First-principles data

| Compound | Case | Method | Remark | Result |
|---|---|---|---|---|
| anosovite-type tritantalum pentanitride | Ir on the Ta site, 8f Wyckoff site, 6 N neighbours, mean distance 2.09 Å | DD-RSH-CAM | spin-orbit coupling matters here, and is left out; less sure for a partly filled d or f shell | transition level above valence band (+2/-1) 1.08 eV; transition level below conduction band (+2/-1) 1.23 eV; transition level above valence band (-1/-2) 1.58 eV; transition level below conduction band (-1/-2) 0.73 eV |
| zinc-blende cadmium monosulfide | Pd on the Cd site | DD-RSH-CAM | less sure for a partly filled d or f shell; a charge may not be stable | transition level above valence band (+2/+1) 0.58 eV; transition level below conduction band (+2/+1) 2.10 eV; transition level above valence band (+1/0) 0.65 eV; transition level below conduction band (+1/0) 2.03 eV |